DFT results

Crystal & Symmetry & System & Theory & Remark & Heat of formation [eV atom⁻¹] & experiment \\
\hline
tetragonal ordered InP0.5Sb0.5 & P-4m2 & ordered, space group P-4m2, 50% unlike pairs & PET-OMAD-S (machine-learned potential) & - & -0.10 & - \\
monoclinic YScSi2O7 & C2 & - & PBEsol & doubtful & -3.28 & - \\
orthorhombic NbVN2 & Pmm2 & - & PET-OMat-S (machine-learned potential) & - & -1.12 & - \\
cubic ScPb2BiO6 & Fm-3m & - & PBEsol & - & -1.66 & - \\
orthorhombic ordered ZnS0.25Se0.75 & Pmm2 & - & r2SCAN & doubtful: it includes the strain energy of another functional's geometry & -0.50 & - \\
rhombohedral ordered AlP0.6As0.4 & R3m & - & r²SCAN+D4 & - & -0.68 & - \\
tetragonal PtHgSeTe & P4/mmm & - & PET-OMAD-S (machine-learned potential) & - & -0.02 & - \\
monoclinic Ge4SSe2Te & Pm & - & LDA & doubtful: it includes the strain energy of another functional's geometry & -0.16 & - \\
tetragonal Ba2AlNbO6 & P4/mmm & - & MACE-MPA-0 (machine-learned potential) & - & -2.96 & - \\
tetragonal RbZn2AsS & I-4m2 & - & PET-MAD-S 1.6 (machine-learned potential) & - & -0.66 & - \\
monoclinic HfZrGe2O8 & P2 & - & PBEsol & doubtful: it includes the strain energy of another functional's geometry & -2.55 & - \\
tetragonal KLi2BN2 & I4/mmm & - & PET-MAD-S 1.6 (machine-learned potential) & - & -0.90 & - \\
B2 VRu & Pm-3m & - & r2SCAN & - & -0.28 & - \\
PtNiCu2 & R-3m & - & MACE-MPA-0 (machine-learned potential) & - & -0.03 & - \\
AgCl & F-43m & - & PET-OMat-S (machine-learned potential) & - & -0.59 & AgCl (chlorargyrite, Fm-3m): formation enthalpy -127.1 kJ/mol (298.15 K) \\
orthorhombic-I ZrO2 & - & - & r2SCAN & doubtful: it includes the strain energy of another functional's geometry & -3.78 & ZrO2 (α, monoclinic, P21/c): formation enthalpy -263.04 kcal/mol (single crystal, 298.15 K) \\
monoclinic In2NP & Cm & - & PBEsol & - & 0.03 & - \\
monoclinic Fe2CoPdNi4 & C2/m & - & MACE-MPA-0 (machine-learned potential) & - & -0.03 & - \\
trigonal ordered WS1.5Te0.5 & P3m1 & - & rev-vdW-DF2 & - & -0.68 & - \\
rhombohedral Ba2CoB6O12 & R-3 & - & rev-vdW-DF2 & doubtful: it includes the strain energy of another functional's geometry & -2.58 & - \\
monoclinic Cu2GaAlO4 & C2/m & - & PBE & - & -1.69 & - \\
monoclinic Ru2CSi & P2_1 & - & PBEsol & - & 0.09 & - \\
tetragonal GeSb2S2Te2 & I-4m2 & - & PBE & doubtful: it includes the strain energy of another functional's geometry & 0.03 & - \\
orthorhombic RbV2O5 & Pmmn & - & r2SCAN & doubtful: it includes the strain energy of another functional's geometry & -2.58 & - \\